First-principles data

formula, space group, system, theory, remark, result
Y2Sc5GaN8, C222, "neutral N interstitial, 32-atom cell", MVS, -, total spin moment per cell 1 μB; highest spin moment of any atom 0.260 μB
In3Ga2P2As3, Cm, "neutral P antisite on the As site (P_As) (next to 3 Ga and 1 In), 30-atom supercell, referenced to the pure elements", rMS-RPBEl, doubtful: it includes the strain energy of another functional's geometry, ΔEf -0.02 eV